First-principles data

At the r2SCAN meta-GGA level, Ag1 Na2 O1 Rb1 S1 [Pmn2_1, No. 31] shows a formation energy from the elements of -1.03 eV atom⁻¹. At the PET-OMat-S (machine-learned potential) level, O4 Sn1 Zr1 [I-4m2, No. 119] ((001)-plane biaxial strain: +2.4%, cell clamped out of plane) (remark: without LO-TO splitting) shows a top zone-centre optical mode of 603 cm⁻¹.